Computed values

With r2SCAN+rVV10, we obtain for the reaction SiCl2(g) + CH3* → CH2(SiHCl2)* (insertion in a surface bond) at a surface Si atom on otherwise H-covered 3C-SiC(001)-2×1 (a neighbouring Si bears H, 1.52 nm² cell) a transition-state interatomic distance of the Si–C bond made in the reaction of 2.26 Å, a transition-state interatomic distance of the Si–H bond made in the reaction of 1.49 Å, a transition-state interatomic distance of the C–H bond broken in the reaction of 1.66 Å and a νi(TS), lower bound of 1249 1/cm.